Formula & Space group & Method & Remark & Result \\
\hline
antiperovskite Yb3PbO & - & HSE06 + SOC & - & undoped conductivity over relaxation time (300 K) 0.54 ×10¹⁸ per Ω m s; undoped conductivity over relaxation time (600 K) 4.3 ×10¹⁸ per Ω m s; undoped conductivity over relaxation time (900 K) 9.5 ×10¹⁸ per Ω m s \\
Ba2Cu2O5 & Pna21 & r2SCAN + SOC & The undoped crystal's own electrons and holes change the coefficient by 10 μV/K or more up to 10¹⁹ per cm³ at 900 K, and the second set's often at heavier doping and lower temperature too. Those values, of which some even have their sign reversed, hang on the gap, and on giving electrons and holes the same relaxation time. r2SCAN usually makes a gap too narrow; The holes are so heavy that they may hop rather than move in bands, which the calculation assumes & undoped conductivity over relaxation time (a, 600 K) 7.4e-05 ×10¹⁸ per Ω m s; undoped conductivity over relaxation time (b, 600 K) 1.9e-05 ×10¹⁸ per Ω m s \\
triclinic PtSi3P2 & No. 1 & r2SCAN + SOC & The undoped crystal's own electrons and holes change the coefficient by 10 μV/K or more up to 10¹⁹ per cm³ at 900 K, and the second set's often at heavier doping and lower temperature too. Those values hang on the gap, and on giving electrons and holes the same relaxation time. r2SCAN usually makes a gap too narrow. HSE06 gives these bands a gap of 1.00 eV & undoped conductivity over relaxation time (best conducting, 300 K) 3.3e-06 ×10¹⁸ per Ω m s; undoped conductivity over relaxation time (second, 300 K) 3e-06 ×10¹⁸ per Ω m s \\
orthorhombic cesium palladium chloride (CsPdCl3) & No. 72 & r2SCAN + SOC & The undoped crystal's own electrons and holes change the coefficient by 10 μV/K or more up to 10¹⁸ per cm³ at 900 K, and the second set's often at heavier doping and lower temperature too. Those values hang on the gap, and on giving electrons and holes the same relaxation time. r2SCAN usually makes a gap too narrow. HSE06 gives these bands a gap of 3.05 eV; The holes are so heavy that they may hop rather than move in bands, which the calculation assumes & undoped conductivity over relaxation time (a, 900 K) 0.00042 ×10¹⁸ per Ω m s; undoped conductivity over relaxation time (b, 900 K) 0.00022 ×10¹⁸ per Ω m s; undoped conductivity over relaxation time (c, 900 K) 5.1e-05 ×10¹⁸ per Ω m s \\
AgIn5Se4S4 & P-42m & HSE06 + SOC & - & undoped conductivity over relaxation time (a, 600 K) 7.9e-05 ×10¹⁸ per Ω m s; undoped conductivity over relaxation time (c, 600 K) 6.2e-05 ×10¹⁸ per Ω m s \\
hexagonal tungsten molybdenum selenide (WMo3Se8) & No. 187 & r2SCAN + SOC & The undoped crystal's own electrons and holes change the coefficient by 10 μV/K or more up to 10¹⁸ per cm³ at 900 K, and the second set's often at heavier doping and lower temperature too. Those values hang on the gap, and on giving electrons and holes the same relaxation time. r2SCAN usually makes a gap too narrow & undoped conductivity over relaxation time (a, 600 K) 0.00096 ×10¹⁸ per Ω m s; undoped conductivity over relaxation time (c, 600 K) 0.00025 ×10¹⁸ per Ω m s \\
Ag4TiSe4 & I-42m & HSE06 + SOC & - & undoped conductivity over relaxation time (a, 900 K) 9.6e-05 ×10¹⁸ per Ω m s; undoped conductivity over relaxation time (c, 900 K) 1.8e-05 ×10¹⁸ per Ω m s \\
tetragonal magnesium mercury zinc selenide (Mg2HgZn2Se5) & No. 119 & HSE06 + SOC & - & undoped conductivity over relaxation time (a, 900 K) 6.9e-05 ×10¹⁸ per Ω m s; undoped conductivity over relaxation time (c, 900 K) 4.8e-05 ×10¹⁸ per Ω m s \\